Computed values

(101) surface of α-cristobalite SiO2 with 4.9 Q³ silanols/nm², loss peak (mostly the O-H stretch of weakly hydrogen-bonded OH bonded to Si; the higher in wavenumber of 2 such) in the infrared difference spectrum (after less before, reacting groups only, field normal to the surface, 20 cm-1 line width) of the step O-H* + SiMe3(NEt2) → O-SiMe2(NEt2)* + CH4, computational cell 1.6 nm² in area | r2SCAN+rVV10 (remark: not checked against measurements; the product may have lower forms) | infrared (IR) absorption intensity lost per simulation cell, as for one line of the same height 8.4 km/mol